Calculated properties

crystal; system; functional; remark; ⁷¹Ga quadrupolar coupling constant C_Q [MHz]
InGaZnO4 in the amorphous state; "Ga atom (bonded to 5 O; to 6 O without the defect; 2.31 Å from the defect) at an O vacancy (charge 0; the missing O was bonded to 1 In and 3 Ga; nearest metals Ga at 1.8 Å, Ga at 2.3 Å, Ga at 2.3 Å, In at 2.4 Å and Ga at 3.6 Å)"; LAK on r2SCAN geometries; "such values missed their lab check; a learned potential made the glass; it may ionize in a larger cell"; 16.6